{"formula": "O vacancy close to the GaAs(110)/HfO2 interface", "case": "0.0 Å into the GaAs from interface 1, the upper (110) face of GaAs against HfO2, at a site bonded to 1 Ga + 1 Hf", "xc": "HSE06", "remark": "one site in one model; this method missed its lab check", "one third of the trace of the 69Ga hyperfine tensor A, atom with the most spin, charge state +1 [MHz]": 551.8}